Simulation summary

We ran r2SCAN+rVV10 on ReRh₂ (space group Cmcm) and found that its density of states within about 0.2 eV of the Fermi energy is 0.595 states/eV per atom.
When FeNi₂Te₄ (space group C2/m) (biaxially strained by +3% in the (001) plane) is calculated with r2SCAN+rVV10, the density of states within about 0.2 eV of the Fermi energy is 0.712 states/eV per atom, the strain energy is 17.60 meV atom⁻¹ and the direction-averaged in-plane stress σ_ip (positive for tension) is 4.521 GPa.
When CuZr₃N (space group Pmmm) is calculated with r2SCAN+rVV10, the density of states within about 0.2 eV of the Fermi energy is 0.640 states/eV per atom.
When TiNbCr4 (space group F-43m) is calculated with MS-B86bl, the density of states within about 0.2 eV of the Fermi energy is 0.616 states/eV per atom.